Calculated properties

aqueous oxidation of the Si-H bond of SiH(SiH3)2-H (a cluster model of silicon) by H2O2 with F⁻, 3 further explicit waters, etchant at 1 mol/L, its parts already together, an alternative to the lowest path found, multistep oxidation by r2SCAN-D4/SMD//B3LYP-D4 (remark: this method missed its lab check) => ΔG‡ at 25 °C (maximum rise in G from the reactants or any prior minimum) 82.6 kJ/mol
aqueous-phase reaction of HF, aided by H$_{3}$O⁺, with the silicon nitride model compound Si(NH$_{2}$)$_{2}$F-NH$_{2}$ to break the Si–N bond, 3 additional explicit water molecules, 1 M preassociated etchant, alternative associative pathway, not the lowest path found by LC-ωPBE-D3(BJ)/SMD//B3LYP-D4 (remark: this method missed its lab check; ωB97M-V's Si-N barriers are far below those from measured etch rates) => ΔG‡ at 25 °C (maximum rise in G from the reactants or any prior minimum) 60.5 kJ/mol
aqueous cleavage of the Si-O bond of Si-OH at a corner of the cube Si8O12, whose other corners bear H (a cluster model of SiO2) by HF2⁻, microsolvated by 3 extra waters, 1 mol/L etchant, associative route by LC-ωPBE-D3(BJ)/SMD//B3LYP-D4 (remark: this method missed its lab check) => ΔG‡ at 25 °C (maximum rise in G from the reactants or any prior minimum) 63.3 kJ/mol, log10(k$_{Eyring}$/s⁻¹) per bond at 25 °C with 1 mol/L etchant 1.7
the aqueous cleavage of the Si-O bond of Si(OH)F2-OSi(OH)3 (a cluster model of SiO2) by HF2⁻ with NH4⁺, 3 further explicit waters, etchant at 1 mol/L, its parts already together, a second alternative to the lowest path found, associative path by r2SCAN-D4/SMD//B3LYP-D4 (remark: this method missed its lab check) => ΔG‡ at 25 °C (maximum rise in G from the reactants or any prior minimum) 33.1 kJ/mol
the aqueous cleavage of the Si-F bond of SiH3-F by acid hydrolysis with H3O⁺, 3 further explicit waters, etchant at 1 mol/L, associative path by PBE0-D3(BJ)/SMD//B3LYP-D4 (remark: this method missed its lab check; probably too high, as the hydronium must stay beside the bond) => ΔG‡ at 25 °C (maximum rise in G from the reactants or any prior minimum) 70.1 kJ/mol, log10(k$_{Eyring}$/s⁻¹) per bond at 25 °C with 1 mol/L etchant 0.5
reaction of F⁻ with the Ge(GeH$_{3}$)(OH)$_{2}$–H cluster model of Ge that breaks the Ge–H bond in water, plus 3 explicit H2O, etchant conc. 1 M, proceeding associatively on a path other than the lowest found by PBE0-D3(BJ)/SMD//B3LYP-D4 (remark: this method missed its lab check; ωB97M-V's barriers for Ge and SiGe are far above those from measured etch rates) => ΔG‡ at 25 °C (maximum rise in G from the reactants or any prior minimum) 139.5 kJ/mol
F⁻-induced Si–O bond scission in the SiO$_{2}$ model cluster SiF$_{3}$-OSi(OH)$_{3}$ in water, plus 3 explicit H2O, etchant conc. 1 M, proceeding associatively on a path other than the lowest found by ωB97M-V/C-PCM//B3LYP-D4 (remark: this method missed its lab check; rough, as a constrained structure stands in for a saddle) => ΔG‡ at 25 °C (maximum rise in G from the reactants or any prior minimum) 57.0 kJ/mol
reaction of SiH$_{2}$(NH$_{2}$)-NHSiH$_{3}$ (H-rich nitride or polysilazane model cluster) with HF$_{2}$⁻ in water to break the Si–N bond, microsolvated by 3 extra waters, 1 mol/L etchant, associative route by r2SCAN-D4/SMD//B3LYP-D4 (remark: this method missed its lab check; probably overstates the barrier, as another protonated group would leave first; ωB97M-V's Si-N barriers are far below those from measured etch rates) => ΔG‡ at 25 °C (maximum rise in G from the reactants or any prior minimum) 43.4 kJ/mol, log10(k$_{Eyring}$/s⁻¹) per bond at 25 °C with 1 mol/L etchant 5.2
aqueous-phase oxidation of Ge(SiH$_{3}$)(OH)$_{2}$-SiH$_{3}$ (a model cluster for SiGe) with H$_{2}$O$_{2}$ at the Ge-Si bond, pathway other than the lowest located, oxidation via two or more elementary steps, 3 additional waters treated explicitly, 1 molar etchant by LC-ωPBE-D3(BJ)/SMD//B3LYP-D4 (remark: this method missed its lab check; ωB97M-V's barriers for Ge and SiGe are far above those from measured etch rates) => ΔG‡ at 25 °C (maximum rise in G from the reactants or any prior minimum) 126.1 kJ/mol
H$_{3}$PO$_{4}$-assisted aqueous reaction of H2O with the ring cluster Si(NH$_{2}$)$_{2}$NH(SiH$_{2}$NH)$_{2}$ (a model of silicon nitride) that breaks the Si–N bond of Si(NH$_{2}$)$_{2}$-NH, microsolvated by 3 extra waters, 1 mol/L etchant, associative route by ωB97M-V/C-PCM//B3LYP-D4 (remark: this method missed its lab check; another path, with a much lower barrier, may be taken instead; ωB97M-V's Si-N barriers are far below those from measured etch rates) => ΔG‡ at 25 °C (maximum rise in G from the reactants or any prior minimum) 53.5 kJ/mol, log10(k$_{Eyring}$/s⁻¹) per bond at 25 °C with 1 mol/L etchant 3.4
HF-mediated Si–Ge bond scission in the SiGe model cluster Si(GeH$_{3}$)$_{2}$(OH)-GeH$_{3}$ in water, microsolvated by 3 extra waters, 1 mol/L etchant, associative route by r2SCAN-D4/SMD//B3LYP-D4 (remark: this method missed its lab check; ωB97M-V's barriers for Ge and SiGe are far above those from measured etch rates) => ΔG‡ at 25 °C (maximum rise in G from the reactants or any prior minimum) 73.6 kJ/mol, log10(k$_{Eyring}$/s⁻¹) per bond at 25 °C with 1 mol/L etchant -0.1
NH$_{3}$-assisted hydrolysis of the Si–N bond in the silicon nitride cluster model Si(NH$_{2}$)$_{3}$-N(SiH$_{3}$)$_{2}$ in aqueous solution, microsolvated by 3 extra waters, 1 mol/L etchant, associative route by ωB97M-V/C-PCM//B3LYP-D4 (remark: this method missed its lab check; ωB97M-V's Si-N barriers are far below those from measured etch rates) => ΔG‡ at 25 °C (maximum rise in G from the reactants or any prior minimum) 86.9 kJ/mol, log10(k$_{Eyring}$/s⁻¹) per bond at 25 °C with 1 mol/L etchant -2.4
the aqueous cleavage of the Ge-Ge bond of Ge(GeH3)(OH)2-GeH3 (a cluster model of germanium) by water (helped by ethylenediamine), 3 further explicit waters, etchant at 1 mol/L, associative path by PBE0-D3(BJ)/SMD//B3LYP-D4 (remark: this method missed its lab check; ωB97M-V's barriers for Ge and SiGe are far above those from measured etch rates) => ΔG‡ at 25 °C (maximum rise in G from the reactants or any prior minimum) 83.2 kJ/mol, log10(k$_{Eyring}$/s⁻¹) per bond at 25 °C with 1 mol/L etchant -1.8
the aqueous cleavage of the Si-H bond of Si(GeH3)2F-H (a cluster model of SiGe) by F⁻, 3 further explicit waters, etchant at 1 mol/L, associative path by LC-ωPBE-D3(BJ)/SMD//B3LYP-D4 (remark: this method missed its lab check) => ΔG‡ at 25 °C (maximum rise in G from the reactants or any prior minimum) 104.7 kJ/mol, log10(k$_{Eyring}$/s⁻¹) per bond at 25 °C with 1 mol/L etchant -5.6
the aqueous cleavage of the Si-O bond of Si(OH)3-OSi(OH)3 (a cluster model of SiO2) by water, 3 further explicit waters, in pure water, associative path by ωB97M-V/SMD//B3LYP-D4 (remark: this method missed its lab check) => ΔG‡ at 25 °C (maximum rise in G from the reactants or any prior minimum) 82.0 kJ/mol, log₁₀(k$_{TST}$/s⁻¹) per bond (pure H₂O, 25 °C) -1.6
the aqueous cleavage of the Si-O bond of SiF3-OB(OH)2 (a cluster model of borosilicate glass) by HF, 3 further explicit waters, etchant at 1 mol/L, associative path by ωB97M-V/C-PCM//B3LYP-D4 (remark: this method missed its lab check) => ΔG‡ at 25 °C (maximum rise in G from the reactants or any prior minimum) 37.1 kJ/mol, log10(k$_{Eyring}$/s⁻¹) per bond at 25 °C with 1 mol/L etchant 6.3